{"compound": "monoclinic Ta3SbN4O4", "space_group": "Cm", "method": "r²SCAN", "formation energy [eV/atom]": -1.7}
{"compound": "rhombohedral HfSn3S8", "space_group": "R-3m", "system": "+1.5% equibiaxial strain in (0001)", "method": "r²SCAN", "calculated smallest direct gap [eV]": 1.081}
{"compound": "rhombohedral AlGaCO", "space_group": "R3m", "system": "at a pressure of 10 GPa", "method": "GGA-PBEsol", "change in volume [%]": -6.801}
{"compound": "MnP-type VS", "method": "PET-MAD-S 1.6 (machine-learned potential)", "formation energy [eV/atom]": -1.1, "expt.": "VS (phase not stated): formation enthalpy = -188 kJ/mol (298 K)"}
{"compound": "trigonal NiZnSn2", "space_group": "P-3m1", "method": "r²SCAN", "density of states within about 0.2 eV of the Fermi level [states/eV per atom]": 0.376, "mean Fermi velocity [10⁵ m/s]": 9.102}
{"compound": "TiHf2S6", "system": "2D sheet", "method": "RPBE", "electron affinity [eV]": 5.4}
{"compound": "orthorhombic Zr2GeSiO8", "space_group": "Cmm2", "method": "rigid-ion Morse (force field)", "lowest optical phonon at the zone centre (negative if imaginary) [cm⁻¹]": 159.2}
{"compound": "A15 V3Ge", "space_group": "Pm-3n", "method": "GGA-PBEsol", "density [g/cm³]": 7.183, "mean distance to the nearest neighbour [Å]": 2.423, "lattice constant a [Å]": 4.706, "mean distance from the V site to its 14 nearest neighbours [Å]": 2.735, "expt.": "a = 4.769 Å (beta-W type (A15), X-ray diffraction)"}
{"compound": "SnGeSb4Te8", "space_group": "C2/m", "system": "-1.6% biaxial strain in the (100) plane", "method": "MACE-MPA-0 (machine-learned potential)", "energy relative to the unstrained cell [meV/atom]": 2.049, "mean in-plane stress, positive in tension [GPa]": -0.657}
{"compound": "orthorhombic AgAuO", "space_group": "Cmme", "system": "uniaxial [100] strain of +1.6%", "method": "GGA-PBEsol", "electron effective mass [m_e]": 0.44}
{"compound": "monoclinic GaAl2PAs2", "space_group": "Cm", "system": "-2.25% equibiaxial strain in (001)", "method": "AM05", "calculated smallest direct gap [eV]": 1.558}
{"compound": "Rb4ZnPAs", "space_group": "R3m", "method": "GGA-PBEsol", "hole mass (harmonic mean over directions) [m_e]": 1.733}